Compound	Case	Theory	Bond distance of the new Br–Si bond in the final state [angstrom]
α-cristobalite SiO2(101) with 4.9 F per nm²	ligand transfer F* + BBr3 → Br* + BFBr2, which hands Br to a top Si atom (originally bonded to 3 O and 1 F), 1.63 nm² cell	r²SCAN+rVV10	2.17